crystal  space group  functional  result
orthorhombic CrYO$_3$  No. 62  r²SCAN+U  free path beyond which half of the heat is carried at 300 K by the Boltzmann equation in r2SCAN+U 64.3 nm; share of the heat-carrying phonons' scattering that is by four-phonon collisions at 300 K by the Boltzmann equation in r2SCAN+U 6.0 %
triclinic V$_3$TiO$_8$  No. 1  r²SCAN+U  free path beyond which half of the heat is carried at 300 K by the Boltzmann equation in r2SCAN+U 37.8 nm; share of the heat-carrying phonons' scattering that is by four-phonon collisions at 300 K by the Boltzmann equation in r2SCAN+U 4.0 %
NiTiTeO6  P-31c  r²SCAN+U  free path beyond which half of the heat is carried at 300 K by the Boltzmann equation in r2SCAN+U 38.6 nm; share of the heat-carrying phonons' scattering that is by four-phonon collisions at 300 K by the Boltzmann equation in r2SCAN+U 6.1 %
ilmenite-type SnMnO$_3$  -  r²SCAN+U  free path beyond which half of the heat is carried at 300 K by the Boltzmann equation in r2SCAN+U 59.2 nm; share of the heat-carrying phonons' scattering that is by four-phonon collisions at 300 K by the Boltzmann equation in r2SCAN+U 7.0 %
Mn$_2$SiO$_4$ olivine  -  r²SCAN+U  free path beyond which half of the heat is carried at 300 K by the Boltzmann equation in r2SCAN+U 22.9 nm; share of the heat-carrying phonons' scattering that is by four-phonon collisions at 300 K by the Boltzmann equation in r2SCAN+U 8.3 %
orthorhombic MoNa$_3$O$_4$  No. 31  r²SCAN+U  free path beyond which half of the heat is carried at 300 K by the Boltzmann equation in r2SCAN+U 13.9 nm; share of the heat-carrying phonons' scattering that is by four-phonon collisions at 300 K by the Boltzmann equation in r2SCAN+U 21.0 %; rise in the lattice thermal conductivity in r2SCAN+U at 300 K with one isotope of each element 0.7 %
orthorhombic Mn$_3$Sr$_4$O$_{10}$  No. 64  r²SCAN+U  free path beyond which half of the heat is carried at 300 K by the Boltzmann equation in r2SCAN+U 7.7 nm; share of the heat-carrying phonons' scattering that is by four-phonon collisions at 300 K by the Boltzmann equation in r2SCAN+U 14.4 %
trigonal VMg$_2$O$_3$  No. 164  r²SCAN+U  free path beyond which half of the heat is carried at 300 K by the Boltzmann equation in r2SCAN+U 27.3 nm; share of the heat-carrying phonons' scattering that is by four-phonon collisions at 300 K by the Boltzmann equation in r2SCAN+U 7.0 %; rise in the lattice thermal conductivity in r2SCAN+U at 300 K with one isotope of each element 7.56 %
monoclinic BaCo$_3$P$_4$O$_{14}$  No. 14  r²SCAN+U  free path beyond which half of the heat is carried at 300 K by the Boltzmann equation in r2SCAN+U 24.0 nm; share of the heat-carrying phonons' scattering that is by four-phonon collisions at 300 K by the Boltzmann equation in r2SCAN+U 11.0 %; rise in the lattice thermal conductivity in r2SCAN+U at 300 K with one isotope of each element 0.2 %
spinel Ni$_2$GeO$_4$  -  r²SCAN+U  free path beyond which half of the heat is carried at 300 K by the Boltzmann equation in r2SCAN+U 180.2 nm; share of the heat-carrying phonons' scattering that is by four-phonon collisions at 300 K by the Boltzmann equation in r2SCAN+U 4.0 %
tetragonal Cr$_2$CuO$_4$  No. 141  r²SCAN+U  free path beyond which half of the heat is carried at 300 K by the Boltzmann equation in r2SCAN+U 23.5 nm; share of the heat-carrying phonons' scattering that is by four-phonon collisions at 300 K by the Boltzmann equation in r2SCAN+U 8.5 %
monoclinic Cr$_3$AlLi$_4$O$_8$  No. 10  r²SCAN+U  free path beyond which half of the heat is carried at 300 K by the Boltzmann equation in r2SCAN+U 29.7 nm; share of the heat-carrying phonons' scattering that is by four-phonon collisions at 300 K by the Boltzmann equation in r2SCAN+U 11.3 %